| Compound | Space group | Case | Method | Result | measured |
|---|---|---|---|---|---|
| HgBa2Ca2Cu3O8 | P4/mmm | +0.5% biaxial strain in the (001) plane | GGA-PBE | lattice constant a 3.922 Å; lattice constant c 16.24 Å; density 5.811 g/cm³; mean distance to the nearest neighbour 2.140 Å; shortest distance from Hg to its first shell of neighbours 2.011 Å; longest distance from Hg to its first shell of neighbours 2.011 Å | unstrained HgBa2Ca2Cu3O8 (P4/mmm): a = 3.85, c = 15.784 Å (oxygen content 8+δ) |
| orthorhombic BeVMn | Ama2, #40 | +0.5% biaxial strain in the (001) plane | GGA-PBEsol | lattice constant a 7.311 Å; lattice constant b 7.720 Å; lattice constant c 4.456 Å; density 6.068 g/cm³; mean distance to the nearest neighbour 2.316 Å; shortest distance from Mn to its first shell of neighbours 2.204 Å | - |
| trigonal TaSnSe$_4$ | P$\bar{3}$m1, #164 | -1.5% biaxial strain in the (0001) plane | PBE+D3(BJ) | lattice constant a 3.595 Å; lattice constant c 12.25 Å; density 7.456 g/cm³; mean distance to the nearest neighbour 2.645 Å; shortest distance from Ta to its first shell of neighbours 2.622 Å; longest distance from Ta to its first shell of neighbours 2.622 Å | - |
| orthorhombic NdPrCo$_{10}$ | Pmmm, #47 | - | GGA-PBE | lattice constant a 3.932 Å; lattice constant b 5.027 Å; lattice constant c 8.713 Å | - |
| trigonal HfZrCN | P3m1, #156 | - | GGA-PBE | lattice constant a 3.219 Å; lattice constant c 5.538 Å; density 9.883 g/cm³; mean distance to the nearest neighbour 2.305 Å | - |
| rhombohedral Sc$_2$Nb$_2$CN$_3$ | R$\bar{3}$m, #166 | -3% biaxial strain in the (0001) plane | GGA-PBEsol | lattice constant a 3.058 Å; lattice constant c 31.49 Å; density 6.443 g/cm³; mean distance to the nearest neighbour 2.178 Å; shortest distance from Nb to its first shell of neighbours 2.152 Å; longest distance from Nb to its first shell of neighbours 2.172 Å | - |
| trigonal In$_3$GaAl$_2$N$_6$ | P3m1, #156 | +1.2% biaxial strain in the (11-20) plane | GGA-PBEsol | lattice constant a 3.347 Å; lattice constant c 16.59 Å; density 5.759 g/cm³; mean distance to the nearest neighbour 1.987 Å; shortest distance from Ga to its first shell of neighbours 1.935 Å; longest distance from Ga to its first shell of neighbours 2.031 Å | - |
| SnSi3C4 | P-43m | +0.5% uniaxial strain along [111] | GGA-PBEsol | lattice constant a 4.529 Å; density 4.488 g/cm³; mean distance to the nearest neighbour 1.939 Å; shortest distance from Sn to its first shell of neighbours 2.105 Å; longest distance from Sn to its first shell of neighbours 2.109 Å; mean transverse strain -0.066 % | - |
| Ru4RhCoAl6 | P4mm | +2.25% biaxial strain in the (001) plane | GGA-PBEsol | lattice constant a 4.279 Å; lattice constant c 8.726 Å; density 7.567 g/cm³; mean distance to the nearest neighbour 2.579 Å; shortest distance from Rh to its first shell of neighbours 2.597 Å; longest distance from Rh to its first shell of neighbours 2.605 Å | - |
| monoclinic Li$_3$FeCo$_2$O$_6$ | C2/m, #12 | - | PBE+U | lattice constant a 12.68 Å; lattice constant b 2.880 Å; lattice constant c 5.823 Å; β of the conventional cell 104.5 ° | - |
| tetragonal Cr$_3$GeP | P$\bar{4}$2$_1$m, #113 | - | GGA-PBEsol | lattice constant a 5.402 Å; lattice constant c 4.636 Å; density 6.373 g/cm³; mean distance to the nearest neighbour 2.272 Å | - |
| tetragonal TiHfCN | P4/mmm, #123 | - | GGA-PBE | lattice constant a 3.182 Å; lattice constant c 4.409 Å; density 9.385 g/cm³; mean distance to the nearest neighbour 2.205 Å; shortest distance from Hf to its first shell of neighbours 2.205 Å; longest distance from Hf to its first shell of neighbours 2.250 Å | - |
| orthorhombic CaCdPI | Pmm2, #25 | at 1 GPa | GGA-PBE | lattice constant a 4.496 Å; lattice constant b 4.719 Å; lattice constant c 6.776 Å; density 3.585 g/cm³; mean distance to the nearest neighbour 2.694 Å | - |
| Sr2HfSnO6 | I4/m | - | GGA-PBE | lattice constant a 5.769 Å; lattice constant c 8.304 Å; density 6.831 g/cm³; mean distance to the nearest neighbour 2.188 Å | - |
| tetragonal LuMn$_4$Al$_8$ | I4/mmm, #139 | at 2 GPa | GGA-PBEsol | lattice constant a 8.643 Å; lattice constant c 4.863 Å; density 5.582 g/cm³; mean distance to the nearest neighbour 2.542 Å; shortest distance from Al to its first shell of neighbours 2.496 Å; longest distance from Al to its first shell of neighbours 3.118 Å | - |
| SbVS4 | P-6m2 | - | PBE+D3(BJ) | lattice constant a 3.346 Å; lattice constant c 11.91 Å; density 4.328 g/cm³; mean distance to the nearest neighbour 2.506 Å | - |